Simulation summary

Calculations on the gas-phase ion-pair formation e⁻ + W(CO)(N2) → W(N2)⁻ + CO⁺ + e⁻ with CCSD(T)//ωB97X-D3(BJ) (remark: not checked against measurements; a ground state's spin is unsure) yield a thermochemical threshold energy at 0 K of 14.13 eV.